Calculations on a free-standing (110) film of 5 cation layers cut from monoclinic (P21/c) Hf0.5Zr0.5O2 (Hf and Zr in alternate planes, bare) with PBEsol on r2SCAN+rVV10 geometries (remark: not checked against measurements) yield a surface formation energy (mean of both faces) of 1.7 J m⁻², a total energy relative to the bulk m-phase (P21/c) of 794.1 meV per cation, a bulk energy difference ΔE, parent phase minus monoclinic (P21/c) phase of 0.1 meV per cation and an abs(E_vac(top face) − E_vac(bottom face)) of 0.10 eV.

With r2SCAN+rVV10, we obtain for a free-standing (110) film of 4 cation layers cut from rutile (P42/mnm) TiO2 (in-plane lattice relaxed, with areas as cut, bare) (remark: not checked against measurements) a surface formation energy (mean of both faces) of 0.8 J m⁻² and an abs(E_vac(top face) − E_vac(bottom face)) of 0.00 eV.